{"formula": "Se substituted for the threefold-coordinated N of a dangling bond backed by three Ga, near the interface of SiO₂ with the polar faces of GaN", "case": "1.1 Å from the SiO₂/N-face GaN(0001̄) interface (interface 2), on the GaN side", "xc": "r²SCAN", "remark": "one site in one model; not checked against measurements", "passivation reaction energy (negative if exothermic) exchanging atoms with trigonal Se and N2 molecules (Fermi level at mid-gap of GaN) [eV]": -0.52}